[harmonic transition-state theory on r²SCAN+rVV10//rev-vdW-DF2] HCHO* dissociation to HCO* + H* on C6H6/Mo(110) with 1.7 C6H6 species/nm², 1.75 nm² cell (remark: the same calculation in rev-vdW-DF2 missed its lab check on clean surfaces' barriers): log10 of the forward rate constant in s⁻¹ (200 °C) = 9.9, log10 of the forward rate constant in s⁻¹ (300 °C) = 10.5, log10 of the forward rate constant in s⁻¹ (400 °C) = 10.9, log10 of the backward rate constant in s⁻¹ (300 °C, per site at unit coverages) = 4.9
[ωB97X-D3(BJ)] RhF6···H2O2 precursor complex on the gas-phase protolysis pathway to Rh(OOH)F5 + HF, quartet: Rh-F distance (bond that the reaction breaks) = 1.97 Å, Rh-F Mayer bond order (bond that the reaction breaks) = 0.49, H-O distance (bond that the reaction breaks) = 1.10 Å, H-O Mayer bond order (bond that the reaction breaks) = 0.70, Rh-O distance (bond that the reaction forms) = 3.72 Å, Rh-O Mayer bond order (bond that the reaction forms) = 0.00
[r²SCAN-D4/SMD//B3LYP-D4 with no outer waters] the aqueous conversion of [Co(C6H6NO6)(H2O)2]⁻ (distorted octahedral, quartet, ligand bound by 1 amine N and 3 carboxyl O) to [Co(C6H6NO6)(H2O)]⁻ (trigonal bipyramidal, quartet, ligand bound by 1 amine N and 3 carboxyl O), balanced by liquid water; ligand, in any protonation state: nitrilotriacetate (remark: not checked against measurements): standard Gibbs energy change at 25 °C = -6.5 kJ/mol
[r2SCAN meta-GGA] amorphous GeO2 with one added Co atom, charge +3, Fermi level at mid-gap, mean over cells' lowest sites (remark: not checked against measurements; a learned potential made the glass): solution energy (against bulk Co) = 2.60 eV, solution energy (against a free Co atom) = -2.03 eV
[PBEsol with a finer k-mesh on r²SCAN+rVV10 geometries] w-Al0.67Sc0.33N(0001) capacitor (Pt(111) electrodes, shorted, V = 0), 8 cation planes thick, ordered alloy with zigzag chains of the rarer cation, fcc Pt strained to fit the film, single domain, with In in place of all the outermost cations at its top interface, at the bottom electrode (remark: the same calculation in r2SCAN+rVV10 missed its lab check; a band edge is near the Fermi level in r2SCAN+rVV10, so carriers may spill into the film; an interface reacted; includes any change in the interface's bonding): change in the electron barrier on polarization switching (pointing away from the electrode minus toward it) = -0.05 eV
[r2SCAN meta-GGA] V_N carrying 2 extra F atoms near the SiO2 interface with the polar faces of GaN, 1.3 Å into the GaN from interface 1, the Ga face, (0001), of GaN against SiO2 (remark: one site in one model; the defect moves or rebonds away from this site; includes a wider rearrangement of the stack; not checked against measurements): binding energy (positive if bound) relative to 2 free F atoms (charge 0 before and after) = 9.03 eV, binding energy (positive if bound) relative to 2 free F atoms (charge -1 before and after) = 9.60 eV, binding energy (positive if bound) relative to 2 free F atoms (Fermi level at the CBM of GaN) = 9.49 eV
[DD-r²SCAN] 4H-SiC (P6_3mc), complex formed by a carbon vacancy and boron substituting for carbon, on the quasi-cubic site of C and the quasi-cubic site of C, net spin 1 μB at charge 0 and 0 μB at charge -1 (remark: a lower electronic state was found; such values missed their lab check): vertical emission energy if radiative (electron capture at charge 0) = 0.57 eV, vertical photoionization energy (electron release from charge -1) = 2.01 eV, vertical emission energy if radiative (hole capture at charge -1) = 1.50 eV, vertical photoionization energy (hole release from charge 0) = 2.93 eV
[RPBE on rescaled r²SCAN geometries] niobium carbide (NbC) (Fm-3m), O at a vacancy trap on the C sublattice (remark: not checked against measurements): log10 of the vacancies per host atom needed to trap half of the O (100 °C) = -55.3, log10 of the vacancies per host atom needed to trap half of the O (400 °C) = -30.2, log10 of the vacancies per host atom needed to trap half of the O (800 °C) = -18.5
[r2SCAN meta-GGA] PtAl2 intermetallic (Fm-3m), fluorite-type structure, in uniaxial strain normal to (111), lateral lattice held: distance between the Pt-Al neighbours that the load stretches most (at 15% tensile strain) = 2.846 Å, distance between the Pt-Al neighbours that the load stretches most (at 18% tensile strain) = 2.929 Å, distance between the Pt-Al neighbours that the load stretches most (at 21% tensile strain) = 3.027 Å, distance between the Pt-Al neighbours that the load stretches most (at 24% tensile strain) = 3.137 Å
[LC-ωPBE-D3(BJ)/SMD//B3LYP-D4] reaction S(O)2(OH)(OOH) + GeH2(OH)(SiH3) → H2SO4 + GeH2(OH)(OSiH3) in aqueous solution, undissociated molecules at 1 mol/L in pure water, no explicit solvent (remark: checked against only a few measurements): Gibbs energy of reaction at 25 °C = -470.2 kJ/mol
[r2SCAN meta-GGA] amorphous Ga-Zn oxide (Ga:Zn = 5:1), Ga atom (bonded to 6 O; 3.56 Å from the defect) at interstitial H (charge -1; as H on metal; nearest metals Zn at 1.7 Å, Ga at 1.7 Å, Zn at 2.5 Å, Ga at 2.9 Å and Ga at 3.1 Å) (remark: such values missed their lab check; a learned potential made the glass; usually not the lowest form at this charge): quadrupole coupling C_Q of ⁷¹Ga = 21.0 MHz, field-gradient asymmetry η = 0.81
[HSE06-D3(BJ)//r²SCAN+rVV10] (110) face of alpha-PdCl2, reaction Pd(N2H4)* + N2H4(g) → Pd(N2H4)2* at a top Pd atom (originally bonded to 4 Cl), 1.55 nm² cell (remark: not checked against measurements): reaction energy of the ligand's uptake = -1.85 eV
[ωB97M-V//ωB97X-D3(BJ)] the product complex of the gas-phase protolysis InCp + CH3SH → In(CH3S) + CpH, singlet (remark: not checked against measurements): enthalpy at 298 K relative to the separated reactants = 20.2 kJ/mol
[HSE06 ΔSCF on r²SCAN geometries] amorphous In-Ga mixed oxide with a molar In-to-Ga ratio of 1:1, O atom (neighbours Ga at 1.96 Å (which has 5 O), In at 2.15 Å (5 O), In at 2.21 Å (4 O), In at 2.31 Å (6 O); 2.65 Å from the defect) at an O vacancy holding one H (charge +1; as H on metal; the missing O was bonded to 2 In and 1 Ga; nearest metals Ga at 1.7 Å, In at 2.2 Å, In at 2.3 Å, In at 3.6 Å and In at 3.7 Å) (remark: not checked against measurements; a learned potential made the glass; without the cell's charged background, about 0.2 eV higher per unit of positive charge): core-level O 1s binding-energy shift (relative to its element's mean in the defect-free film) = 0.94 eV
[RPBE//rev-vdW-DF2] hydrogen adatom on Si-terminated PtSi(011) (lattice axes b < a < c) bearing 6.3 preadsorbed I atoms per square nanometre, 1.58 nm² cell (remark: the same calculation in rev-vdW-DF2 missed its lab check on clean surfaces; the surface itself rearranges): formation energy (against H2(g)) = 0.23 eV, change in adsorption energy from the clean surface (positive if weaker) = 0.82 eV
[HISS] wurtzite GaN (P63mc), Li on Ga's site next to Zn on Ga's site, net spin 1 μB at charge -2 and 0 μB at charge -3 (remark: the pair isn't bound at some charges; such values missed their lab check): relaxation energy (charge -2, from the geometry of charge -3) = 0.78 eV, Huang Rhys factor (charge -2, from the geometry of charge -3) = 18, effective phonon energy (charge -2, along the -2/-3 configuration coordinate) = 38 meV, relaxation energy (charge -3, from the geometry of charge -2) = 0.85 eV, Huang Rhys factor (charge -3, from the geometry of charge -2) = 18, effective phonon energy (charge -3, along the -2/-3 configuration coordinate) = 44 meV
[DD-RSH-CAM] clausthalite (PbSe), niobium substituting for lead (remark: a charge may not be stable; a further charge may be stable; this method missed its lab check): highest stable charge = 3 e
[rev-vdW-DF2] the reaction RhCl(PF3)2* → Rh(PF3)2* + Cl* on Rh(100) (remark: it probably has a faster way to split): Rh-Cl distance in the transition state (breaking bond) = 3.23 Å, magnitude of the transition state's imaginary frequency (rigid slab) = 35 cm-1, net Bader charge on the adsorbate in the transition state = -0.46 e, zero-point correction to the forward barrier = -0.01 eV
[optB88-vdW on rev-vdW-DF2 geometries] hydroxylated m-HfO2(001), 7.6 bridging OH groups per nm², ordered monolayer of the aminosilane C14H16F17NSi (O-H* + R-SiMe2(NMe2) → O-SiMe2R* + HNMe2, R = 1H,1H,2H,2H-perfluorodecyl), 2.53 molecules per nm², 2 per cell (remark: this kind of calculation missed its lab check; such changes were mostly too negative): change in work function on coating (the step in the vacuum level, with no band bending) = 0.49 eV
[r²SCAN ΔSCF on r²SCAN+rVV10 geometries] clean β-Ga2O3(010) slab, Al atom (in C4H10AlO; bonded to C and O, and to 3 O of the surface) of reacted AlMe2(OiPr) (split into C4H10AlO (on Ga and O) and CH3 (on Ga)), coverage 0.73 per nm² (remark: not checked against measurements; the surface is metastable, as it has a lower form; other products may be lower): core-level Al 2p3/2 binding-energy shift (relative to Al bonded to O and 2 C in gaseous AlMe2(OiPr)) = -0.36 eV, initial-state part of the Al 2p3/2 shift (relative to Al bonded to O and 2 C in gaseous AlMe2(OiPr)) = 0.84 eV, final-state (screening) part of the Al 2p3/2 shift (relative to Al bonded to O and 2 C in gaseous AlMe2(OiPr)) = -1.20 eV
[ωB97M-V//ωB97X-D3(BJ)] gas-phase dissociation NbF4(NEtMe)⁻ → NbF4⁻ + NEtMe (remark: not checked against measurements): dissociation energy at 0 K = 3.01 eV
[HSE06 hybrid DFT] sinoite (Si2N2O), complex formed by phosphorus substituting for silicon and phosphorus substituting for silicon, in its lowest form at each charge (remark: not checked against measurements): change in formation energy at a hydrostatic volume change of -1.5% (charge -2, Fermi level at the valence band top) = 136 meV, change in formation energy at a hydrostatic volume change of +1.5% (charge -2, Fermi level at the valence band top) = -136 meV, change in formation energy at -2% biaxial strain in the (001) plane (charge -2, Fermi level at the valence band top) = 380 meV, change in formation energy at +2% biaxial strain in the (001) plane (charge -2, Fermi level at the valence band top) = -338 meV, change in formation energy at -1% strain under uniaxial stress along [100] (charge -2, Fermi level at the valence band top) = 26 meV, change in formation energy at +1% strain under uniaxial stress along [100] (charge -2, Fermi level at the valence band top) = -45 meV
[vdW-DF2] MoF6 adsorbed on bare TiN(111), ending in Ti, coverage 1.08 per nm², intact (remark: at best metastable, as a reacted form is lower in r2SCAN+rVV10): shortest bond from adsorbate F to surface Ti = 1.96 Å
[optB88-vdW on rev-vdW-DF2 geometries] bare NiAl(110) surface, ordered monolayer of the phosphonic acid C2H7O3P (R-PO(OH)2 → RPO3H* + ½ H2, R = ethyl), 4.33 molecules per nm², 1 per cell (remark: this kind of calculation missed its lab check; such changes were mostly too negative; noisy by about 0.05 eV): change in work function on coating = -1.94 eV
[r2SCAN meta-GGA] amorphous In-Zn mixed oxide with a molar In-to-Zn ratio of 1:3, O atom (bonded to 2 In and 2 Zn; 3.81 Å from the defect) at interstitial H (charge +1; as a hydroxyl; nearest metals Zn at 2.4 Å, Zn at 2.4 Å, Zn at 2.6 Å, In at 2.6 Å and In at 2.9 Å) (remark: such values missed their lab check; a learned potential made the glass; the sign means little, as η is near 1): quadrupole coupling C_Q of ¹⁷O = -1.88 MHz, field-gradient asymmetry η = 0.97
[DD-RSH-CAM] Al7BN8 (Cm), K on Al's site, an ordered alloy, on the 4b site with 4 N neighbours at a mean 1.90 Å (remark: a lower state may be missing; a further charge may be stable): lowest stable charge = -2 e
[r2SCAN meta-GGA] Al replacing Si at the coincidence heterointerface of the tetragonal polymorph of MoSi2, (110) face, and the Ti-terminated (111) face of TiN, substituting on the most compressed Si site, one solute atom per 0.71 nm², matched at 4:9 surface cells, rotated by 0.1°, TiN strained by 0.9% and 0.6% (remark: not checked against measurements; an idealized interface, with no sites tried inside the TiN): segregation energy from a substitutional site in bulk MoSi2 (negative if bound) = 0.37 eV
[r²SCAN+rVV10] GaN with dual cation substitution by Zn (16.7%) and Ti (16.7%) in the layered-hexagonal (h-BN-type) phase, layers held planar, clamped to the wurtzite phase's (0001) plane at +2% biaxial strain, one quasi-random Ga32Zn8Ti8N48 cell: mean Bader charge of Ga = 1.70 e, mean Bader charge of Zn = 1.14 e, mean Bader charge of Ti = 2.05 e, mean Bader charge of N = -1.66 e
[r2SCAN meta-GGA] C dangling bond (backed by three Si) with added NH2 near the interface of Al2O3 on 4H-SiC(0001), 1.1 Å into the 4H-SiC from interface 2, the C face, (000-1), of 4H-SiC against Al2O3 (remark: one site in one model; the site was built around H, so may be tight; a lower structure may be missing; the passivant also bonds to other atoms; its depth differs with its charge; not checked against measurements): binding energy (positive if bound) relative to a free NH2 radical (charge 0 before and after) = 1.95 eV, binding energy (positive if bound) relative to a free NH2 radical (Fermi level at the VBM of 4H-SiC) = 1.95 eV, binding energy (positive if bound) relative to a free NH2 radical (Fermi level at mid-gap of 4H-SiC) = 1.59 eV, binding energy (positive if bound) relative to a free NH2 radical (Fermi level at the CBM of 4H-SiC) = 0.29 eV
[DFT (PBEsol)] 4-atom Nb cluster on the bare AlN(10-10) surface, unreacted with the surface (remark: the same calculation in r2SCAN+rVV10 missed its lab check; the flat form isn't level): energy of the heaped or upright form less the flat-lying form = 1.05 eV
[r²SCAN+rVV10] α-cristobalite SiO2(101) with 4.9 single silanols per nm², Co atom (in C8H17CoN2; bonded to 2 N, and to 2 O of the surface) of the adsorbed product of the step O-H* + Co(iPr-amd)2 → O-Co(iPr-amd)* + HiPr-amd (iPr-amd = N,N'-diisopropylacetamidinato), coverage 0.61 per nm² (remark: the product may have lower forms): shortest bond length Co-N = 2.00 Å, longest bond length Co-N = 2.03 Å, shortest bond length Co-O (to the surface) = 1.86 Å, longest bond length Co-O (to the surface) = 2.19 Å, height above the adsorbate-free surface's top heavy atom = 0.8 Å
[ωB97X-D3(BJ)] entrance-channel complex for gas-phase formation of Hf(SiF2I)I3 from HfI4 and SiF2 by insertion, singlet: Hf-I distance (bond that the reaction breaks) = 2.78 Å, Hf-I Mayer bond order (bond that the reaction breaks) = 0.79, Hf-Si distance (bond that the reaction forms) = 3.52 Å, Hf-Si Mayer bond order (bond that the reaction forms) = 0.03, Si-I distance (bond that the reaction forms) = 2.82 Å, Si-I Mayer bond order (bond that the reaction forms) = 0.54